Computed values

Compound, Space group, Case, Functional, Remark, Result, experimental value
LaSbAs₂O₈, "I4̄, #82", -, BEEF-vdW, -, volume 13.3 A^3/atom, -
Ba₂Cu₃AgO₄, "C2/m, #12", at 3 GPa, HSE06 hybrid DFT, -, volume 16.5 A^3/atom, -
Al₂O₃ (alumina), "R3m, #160", -1.5% biaxial strain in the (0001) plane, HSE06 hybrid DFT, -, theoretical E_gap 6.37 eV, unstrained Al2O3 (phase not stated): band gap 8.8 eV (approximate)
NiPd₃In₂, "P3̄m1, #164", -, GGA-PBEsol, -, lowest optical phonon frequency at Γ (imaginary shown as negative) 66.52 cm-1, -
HfMo₄, "R3̄m, #166", -, PET-OMat-S (machine-learned potential), -, lowest optical phonon frequency at Γ (imaginary shown as negative) 159.9 cm-1, -
Rb3TaS2Se2, Fmm2, -, r2SCAN meta-GGA, -, mh* (harmonic average over directions) 1.426 m_0, -
Ru₂NiAl₃, "Cmmm, #65", on the lattice of Ru2PtAl3, r2SCAN meta-GGA, -, density of states N(E) averaged over approximately EF ± 0.2 eV 0.251 states/eV per atom; free-carrier plasma energy averaged over all directions 4.792 eV; mean ρ0 × λ over crystal directions 15.55 10⁻¹⁶ Ω m², -
MgHgZn₂S₄, "R3m, #160", -1.2% biaxial strain in the (0001) plane, TASK, -, theoretical E_gap 2.13 eV, -
Sc₂AlGaN₄, "C2/m, #12", -, BLYP, -, theoretical E_gap 1.33 eV, -
WSeCl₄, "P1̄, #2", -, r2SCAN+D3(BJ)-ATM, doubtful, mh* (harmonic average over directions) 2.103 m_0, -
Tl₂MnSnTe₄, "I4̄2m, #121", -, r2SCAN meta-GGA, -, theoretical E_gap 0.88 eV, -
LaYO₃ (lanthanum yttrium oxide), "R3̄, #148", -, DD-PBE0, -, theoretical E_gap 6.02 eV, -